Experimentally, Al2O3 (amorphous) has an electron affinity of 3 eV. Within optB86b-vdW, the (010) surface of Al2O3 (C2/c) (11.5 Å film) is found to have an electron affinity of 3.6 eV.
Within DFT-PBEsol, Nb<sub>4</sub>Ru (C2/m) (remark: without LO-TO splitting) is found to have a top optical phonon of 241 cm⁻¹.
A 2D sheet of ordered Sn<sub>0.8</sub>Ge<sub>0.2</sub>S<sub>0.2</sub>Se<sub>1.8</sub> (Cm) (1 layer) was studied in r2SCAN+D3(BJ) (remark: doubtful), where its electron affinity equals 5.4 eV.
Within vdW-DF-C09, BaRh<sub>2</sub>In (R-3m) (remark: doubtful: it includes the strain energy of another functional's geometry) is found to have an energy of formation of -0.3 eV per atom.
AuAg<sub>4</sub>Al (Cmmm) was studied in PET-OMat-S (machine-learned potential), where its bulk modulus equals 100 GPa.
Nb<sub>5</sub>Ru<sub>6</sub>Pt (Immm) was studied in PET-OMAD-S (machine-learned potential) (remark: without LO-TO splitting), where its top optical phonon equals 253 cm⁻¹.
Pb substituting for Ga (site 3 of 7) in Ga7PAs5Sb (P1) (1 in 14) was studied in hybrid DFT (HSE06), where its calculated widest gap near the Fermi level equals 0.406 eV and its calculated gap between filled and empty levels equals 0.000 eV.
Within DFT (r2SCAN), a (001)-oriented surface of TaNb<sub>2</sub> (I4/mmm) (9.8 Å film) is found to have a density of states within about 0.2 eV of the Fermi level of 0.879 states/eV per atom.
A slab model of the (010) surface of IrCo (about 8 Å thick ({0001} on the underlying hexagonal axes), with Pt for the outermost Co) was studied in hybrid DFT (HSE06) (remark: doubtful), where its work function equals 5.5 eV.
Within DFT-PBEsol, B substituting for C in Ti3C2Si (P63/mmc) (1 in 16) is found to have a density of states within about 0.4 eV of the Fermi level of 0.292 states/eV per atom.
Within hybrid DFT (HSE06), a neutral C<sub>i</sub> center in ordered HfTa<sub>0.5</sub>Nb<sub>0.5</sub>C<sub>2</sub> (R-3m) (32-atom cell, from the pure elements) (remark: doubtful: it includes the strain energy of another functional's geometry) is found to have a defect formation energy of 4.6 eV.
A slab model of the (010) surface of YPd<sub>6</sub>Zn<sub>5</sub> (about 12 Å thick ({110} on the underlying tetragonal axes), with Ni for the outermost Pd) was studied in DFT-PBEsol, where its work function equals 4.5 eV.
Within DFT-PBEsol, a Mn<sub>Mg</sub> center (next to 4 Ir, 4 Li and 6 Mg) in Li<sub>2</sub>MgIr (P-43m) (1 in 8) is found to have a substitution energy of 0.6 eV.
A (100)-oriented surface of RuZn<sub>3</sub> (I4/mmm) (9.3 Å film) was studied in DFT (LDA), where its work function equals 4.3 eV.
A Pb<sub>Ga</sub> center in Mg<sub>2</sub>Rh<sub>5</sub>GaB<sub>2</sub> (P4/mbm) (1 in 4) was studied in PET-OMat-S (machine-learned potential), where its substitution energy equals 2.1 eV.
La<sub>2</sub>NiAu<sub>2</sub> (C2/m) was studied in hybrid DFT (HSE06) (remark: doubtful: it includes the strain energy of another functional's geometry), where its energy of formation equals -0.7 eV per atom.
Within PET-MAD-S 1.6 (machine-learned potential), Mg3Y2 (P4/mmm) is found to have a lowest optical phonon at the zone centre (negative if imaginary) of 54.11 cm⁻¹.
Within MS-B86bl, the (100) surface of CaPdNiP2 (I-4m2) (6.0 Å film) (remark: doubtful: it includes the strain energy of another functional's geometry) is found to have a surface energy of 1.0 J/m².
A neutral Xe<sub>i</sub> center in La<sub>5</sub>Pb<sub>3</sub>Se (P6<sub>3</sub>/mcm) (36-atom cell, from the pure elements) was studied in MACE-MPA-0 (machine-learned potential), where its defect formation energy equals 2.3 eV.
Fe<sub>5</sub>Pt<sub>2</sub>PdNi<sub>2</sub> (P4mm) was studied in DFT (r2SCAN), where its energy of formation equals -0.2 eV per atom.
The (101) surface of Mg5Pt3 (I4/mcm) (9.4 Å film) was studied in r2SCAN+SOC (remark: doubtful), where its density of states within about 0.2 eV of the Fermi level equals 0.394 states/eV per atom.
Within DFT (LDA), a N<sub>O</sub> center (4-fold site) in KLaTi<sub>2</sub>O<sub>6</sub> (C2/m) (1 in 18) is found to have a calculated widest gap near the Fermi level of 2.219 eV and a calculated gap between filled and empty levels of 0.478 eV.
Within SG4, Ag2AuSn (Cmcm) is found to have a density of states within about 0.4 eV of the Fermi level of 0.325 states/eV per atom.
Within DFT-PBEsol, P substituting for As in LaPtAs (P63/mmc) (1 in 12) is found to have a substitution energy of -0.3 eV.
Within hybrid DFT (HSE06), a (001)-oriented surface of V<sub>2</sub>Pt (I4/mmm) (11.8 Å film) is found to have a work function of 4.6 eV.
Within vdW-DF2, a 2D sheet of BiSF (Pnma) (2 layers) is found to have an ionization potential of 6.4 eV.
Ni<sub>2</sub>Cu<sub>7</sub> (P-31m) was studied in DFT-PBEsol, where its bulk modulus equals 183 GPa.
Within DFT (LDA), a (001)-oriented surface of CaGeO<sub>3</sub> (C2/c) (5.4 Å film) is found to have an ionization potential of 6.2 eV.
Within N12, the (010) surface of Cu2CdGeSeTe3 (Cm) (12.8 Å film) (remark: doubtful: it includes the strain energy of another functional's geometry) is found to have a surface energy of 0.4 J/m².
A (010)-oriented surface of ThTlTe<sub>2</sub>Br (P2<sub>1</sub>/m) (4.4 Å film) was studied in DFT (r2SCAN), where its electron affinity equals 3.4 eV.
A (11-20)-oriented surface of delta-Al<sub>3</sub>Ni<sub>2</sub> (P-3m1) (6.0 Å film) was studied in DFT (r2SCAN) (remark: doubtful), where its density of states within about 0.2 eV of the Fermi level equals 0.476 states/eV per atom.
Within DFT (r2SCAN), ScPtAu (I4mm) is found to have a lattice constant a of 3.473 Å and a lattice constant c of 8.793 Å.